Calculated properties

According to PET-OMat-S (machine-learned potential), cubic TaRu$_3$ (Pm$\bar{3}$m) has a polycrystalline longitudinal sound velocity of 5.488 km s⁻¹, a S-wave velocity of the polycrystalline material of 2.895 km s⁻¹ and a Debye temperature from elastic constants of 392.6 K.
At the DFT-PBEsol level, tetragonal MnAl$_2$ (P4/mmm) (constrained to the MnGa$_2$ lattice) shows a polycrystalline longitudinal sound velocity of 7.118 km s⁻¹, a S-wave velocity of the polycrystalline material of 4.303 km s⁻¹ and a Debye temperature from elastic constants of 570.0 K.
At the PET-OMat-S (machine-learned potential) level, cubic MnFeSi$_2$ (Fm$\bar{3}$m) shows a polycrystalline longitudinal sound velocity of 7.322 km s⁻¹, a S-wave velocity of the polycrystalline material of 3.797 km s⁻¹ and a Debye temperature from elastic constants of 573.9 K.
At the SevenNet-l3i5 (machine-learned potential) level, cubic Fe$_7$Ni (Fm$\bar{3}$m) (remark: not the ground state) shows a polycrystalline longitudinal sound velocity of 5.052 km s⁻¹, a S-wave velocity of the polycrystalline material of 2.184 km s⁻¹ and a Debye temperature from elastic constants of 324.4 K.
At the BLYP level, rock-salt scandium monophosphide (Fm$\bar{3}$m) shows a polycrystalline longitudinal sound velocity of 7.223 km s⁻¹, a S-wave velocity of the polycrystalline material of 4.322 km s⁻¹ and a Debye temperature from elastic constants of 527.6 K.
According to PET-OMat-S+D3(BJ) (machine-learned potential), cubic Rb$_2$PdH$_6$ (Fm$\bar{3}$m) has a polycrystalline longitudinal sound velocity of 2.866 km s⁻¹, a S-wave velocity of the polycrystalline material of 1.523 km s⁻¹ and a Debye temperature from elastic constants of 198.8 K.
According to DFT (r2SCAN), monoclinic Ga$_2$Al$_2$PSb$_3$ (C2) has a polycrystalline longitudinal sound velocity of 4.944 km s⁻¹, a S-wave velocity of the polycrystalline material of 2.867 km s⁻¹ and a Debye temperature from elastic constants of 316.9 K.
At the DFT-PBEsol level, Co3Ga (Cmcm) (on the lattice of Co3Si) shows a polycrystalline longitudinal sound velocity of 6.210 km s⁻¹, a S-wave velocity of the polycrystalline material of 2.792 km s⁻¹ and a Debye temperature from elastic constants of 430.5 K.
According to PET-MAD-S 1.6 (machine-learned potential), cubic La$_2$SbTe (Fd$\bar{3}$m) has a polycrystalline longitudinal sound velocity of 3.694 km s⁻¹, a S-wave velocity of the polycrystalline material of 2.001 km s⁻¹ and a Debye temperature from elastic constants of 204.0 K.
At the DFT (r2SCAN) level, tetragonal Pt$_4$Co$_4$Al (I4/mmm) shows a polycrystalline longitudinal sound velocity of 4.784 km s⁻¹, a S-wave velocity of the polycrystalline material of 2.512 km s⁻¹ and a Debye temperature from elastic constants of 352.5 K.
According to DFT (r2SCAN), tetragonal RhNi$_4$ (I4/mmm) has a polycrystalline longitudinal sound velocity of 6.103 km s⁻¹, a S-wave velocity of the polycrystalline material of 3.323 km s⁻¹ and a Debye temperature from elastic constants of 491.3 K.
At the EAM (force field) level, TiPt7 (Fm-3m) shows a polycrystalline longitudinal sound velocity of 4.114 km s⁻¹, a S-wave velocity of the polycrystalline material of 1.693 km s⁻¹ and a Debye temperature from elastic constants of 230.1 K.